Calculated properties

Q: What does r2SCAN meta-GGA give for Sb-121 Mossbauer data on Ti$_{6}$PdSb$_{2}$ (P$\bar{6}$2m, #189)?
A: The Sb isomer shift relative to InSb is 2.12 mm/s, the e²qQ for Sb is -2.87 mm/s, the electric field gradient V$_{zz}$ at Sb is 6.55 ×10²¹ V/m² and the EFG asymmetry parameter η at the Sb site is 0.00.

Q: What does r2SCAN meta-GGA give for Sb-121 Mossbauer data on Ba$_{3}$SrSb$_{2}$O$_{9}$ (P$\bar{3}$m1, #164)?
A: The Sb isomer shift relative to InSb is 7.52 mm/s, the e²qQ for Sb is -3.69 mm/s, the electric field gradient V$_{zz}$ at Sb is 8.41 ×10²¹ V/m² and the EFG asymmetry parameter η at the Sb site is 0.00.

Task: estimate the r2SCAN meta-GGA result for Sb-121 Mossbauer data on Cd$_{2}$FeSbO$_{6}$ (R3, #146).
Answer: Sb isomer shift relative to InSb 7.60 mm/s, e²qQ for Sb -0.67 mm/s, electric field gradient V$_{zz}$ at Sb 1.53 ×10²¹ V/m² and EFG asymmetry parameter η at the Sb site 0.00

Q: What does r2SCAN meta-GGA give for Sb-121 Mossbauer data on AuSbAs$_{2}$ (R3m, #160)?
A: The Sb isomer shift relative to InSb is -2.25 mm/s, the e²qQ for Sb is 1.37 mm/s, the electric field gradient V$_{zz}$ at Sb is -3.12 ×10²¹ V/m² and the EFG asymmetry parameter η at the Sb site is 0.00.

Q: What does r2SCAN meta-GGA give for Sb-121 Mossbauer data on Au$_{5}$SnSb$_{2}$ (P2$_{1}$/m, #11)?
A: The Sb isomer shift relative to InSb is -1.71 mm/s, the e²qQ for Sb is 1.48 mm/s, the electric field gradient V$_{zz}$ at Sb is 3.37 ×10²¹ V/m² and the EFG asymmetry parameter η at the Sb site is 0.98.

Q: What does r2SCAN meta-GGA give for Sb-121 Mossbauer data on LaRh$_{3}$Sb (Imma, #74)?
A: The Sb isomer shift relative to InSb is 2.08 mm/s, the e²qQ for Sb is -7.38 mm/s, the electric field gradient V$_{zz}$ at Sb is 16.8 ×10²¹ V/m² and the EFG asymmetry parameter η at the Sb site is 0.06.

Task: estimate the r2SCAN meta-GGA result for Sb-121 Mossbauer data on Ti$_{6}$InSb$_{2}$ (P$\bar{6}$2m, #189).
Answer: Sb isomer shift relative to InSb 2.20 mm/s, e²qQ for Sb -3.53 mm/s, electric field gradient V$_{zz}$ at Sb 8.04 ×10²¹ V/m² and EFG asymmetry parameter η at the Sb site 0.00

Task: estimate the r2SCAN meta-GGA result for the 121Sb Mössbauer spectrum of Sc3Ni8Sb (R3m).
Answer: Sb isomer shift relative to InSb 1.28 mm/s, e²qQ for Sb 0.48 mm/s, electric field gradient V$_{zz}$ at Sb -1.11 ×10²¹ V/m² and EFG asymmetry parameter η at the Sb site 0.00

Task: estimate the r2SCAN+rVV10 result for Sb-121 Mossbauer data on SbI$_{3}$Br$_{2}$Cl$_{6}$ (P$\bar{1}$, #2).
Answer: Sb isomer shift relative to InSb 4.42 mm/s, e²qQ for Sb -3.34 mm/s, electric field gradient V$_{zz}$ at Sb 7.62 ×10²¹ V/m² and EFG asymmetry parameter η at the Sb site 0.85

Q: What does r2SCAN meta-GGA give for Sb-121 Mossbauer data on Ti$_{5}$AlSb$_{2}$ (I4/mcm, #140)?
A: The Sb isomer shift relative to InSb is 2.25 mm/s, the e²qQ for Sb is -5.39 mm/s, the electric field gradient V$_{zz}$ at Sb is 12.3 ×10²¹ V/m² and the EFG asymmetry parameter η at the Sb site is 0.84.

Task: estimate the r2SCAN+rVV10 result for the 121Sb Mössbauer spectrum of Tl2SbBr5 (C2).
Answer: Sb isomer shift relative to InSb -8.15 mm/s, e²qQ for Sb -0.54 mm/s, electric field gradient V$_{zz}$ at Sb 1.23 ×10²¹ V/m² and EFG asymmetry parameter η at the Sb site 0.49

Q: What does r2SCAN meta-GGA give for the 121Sb Mössbauer spectrum of Hf3Ti3GaSb2 (P-62m)?
A: The Sb isomer shift relative to InSb is 2.58 mm/s, the e²qQ for Sb is 0.09 mm/s, the electric field gradient V$_{zz}$ at Sb is -0.21 ×10²¹ V/m² and the EFG asymmetry parameter η at the Sb site is 0.00.